Computed values

At the SevenNet-l3i5 (machine-learned potential) level, TiW₂Al₂ (P4/mbm) (remark: doubtful: it relaxed to a cell whose proportions differ from the given one's by over 8%) shows a modulus of rigidity (Hill average) of 90.45 GPa, a modulus of elasticity (Hill average) of 233.8 GPa, a c11 of 263.9 GPa, a c12 of 113.8 GPa, a c13 of 170.6 GPa and a c33 of 267.3 GPa.
According to DFT-HSE06, InBi (indium bismuthide) (P4/nmm) (uniaxial strain ε = -1% along [110]) has a theoretical band gap of 0.00 eV.
At the DFT-r2SCAN level, SiNH6F (R3m) shows a CBM effective mass of 0.61 m₀.
According to DFT-PBEsol, PbTa₂O₆ (lead metatantalate) (P3̄1m) (remark: without LO-TO splitting) has a highest-frequency Γ mode without LO–TO splitting of 751 cm⁻¹.
According to MACE-MPA-0 (machine-learned potential), Pd₄Si (P4/nmm) has a modulus of rigidity (Hill average) of 55.62 GPa, a modulus of elasticity (Hill average) of 148.9 GPa, a c11 of 212.7 GPa, a c12 of 130.6 GPa, a c13 of 115.3 GPa and a c33 of 236.8 GPa. In the lab, Pd4Si (amorphous) shows a shear modulus of 34.3 GPa and a Young's modulus of 88 GPa.
According to DFT-PBEsol, MgNi₂Al (P4/mmm) has a c13 of 110.5 GPa, a c33 of 134.6 GPa, a c44 of 99.03 GPa, a ν_VRH of 0.310, a longitudinal sound speed in the polycrystalline material of 5.918 km s⁻¹ and an aggregate shear-wave velocity V_S of 3.105 km s⁻¹.
At the DFT-PBEsol level, Pb₄HgSeTe₄ (I4mm) shows a ΔE_f of -0.30 eV/atom.
According to HISS, TiNi₆Ge₆ (P6/mmm) has a magnetization M of 0.15 μB/atom.
At the SCAN level, InBPSb (P2221) (remark: doubtful: it includes the strain energy of another functional's geometry) shows a ΔE_f of 0.23 eV/atom.
At the DFT-PBEsol level, FeSc₂Si₂ (P4/mbm) (at the lattice parameters of FeTi₂Si₂) shows a magnetization M of 0.11 μB/atom.
According to r²SCAN+D3(BJ), Al₆Te₂Se₃S (P3m1) ((0001) plane strained biaxially by -1%) has a CBM effective mass of 0.45 m₀.
According to WC, Sr₄Al₅Ga (Amm2) has a density of electronic states g(E) within roughly 0.2 eV on either side of the Fermi level of 0.614 states/eV per atom.
According to TASK, MnNbZn₄ (F4̄3m) (at the lattice parameters of TiNbZn₄) has a magnetization M of 0.07 μB/atom.
According to DFT-r2SCAN, Ba₂SrIn₂As₄ (C2/m) has a CBM effective mass of 0.25 m₀.
At the r²SCAN+D3(BJ)-ATM level, Mg₂ScAs₂ (P3̄m1) shows a volume per atom of 20.5 Å3/atom.
At the PET-OMat-S (machine-learned potential) level, Rh₇Cd (Fm3̄m) shows an incompressibility of 209 GPa.